First-principles data

1. Mo self-diffusion along the coincidence interface of Mo(110) with Ti(0001), coincidence lattice with 15:14 surface cells, θ = 0.4°, ε(Ti) = 1.4%, -0.6%: RPBE (remark: the same calculation in r2SCAN missed its lab check; an idealized interface; may depend on the cell's width; metastable, as the host can rebuild around the defect; the interface's composition is only metastable; not relaxed in its magnetic state) self-interstitial formation energy E_f^SIA of Mo -0.61 eV